DFT results

When N substituting for O neighboring Y substituting for Zr (N_O–Y_Zr) in monoclinic zirconia (P2₁/c) (charge +3, spin 1/2, on the O site with 3 Zr at a mean 2.09 Å, about C1 symmetry, nucleus: Zr with 6 O at 2.07 to 2.20 Å and 1 N at 2.42 Å, 2.42 Å from the atom with the most spin) is calculated with HSE06 (remark: the isotropic part lacks core polarization), the axial ⁹¹Zr hyperfine coupling b (A∥ = a + 2b) is 0.68 MHz.